Computed values

1. dissociation of adsorbed SiHCl into adsorbed SiCl and H on Rh(100): RPBE//rev-vdW-DF2 (remark: the saddle is mainly another motion than the bond's breaking) activation barrier from the adsorbed reactant 0.04 eV
2. amorphous GaZnO_x (Ga/Zn = 2/1), O atom (bonded to 2 Ga and 1 Zn; 3.02 Å from the defect) at an O vacancy holding one H (charge -1; as H on metal; the missing O was bonded to 3 Ga; nearest metals Ga at 1.7 Å, Ga at 1.8 Å, Ga at 2.2 Å, Zn at 2.9 Å and Ga at 3.1 Å): DFT (r2SCAN) (remark: such values missed their lab check; a learned potential made the glass; metals trap two of the electrons) quadrupole coupling C_Q of ¹⁷O 5.66 MHz, field-gradient asymmetry η 0.37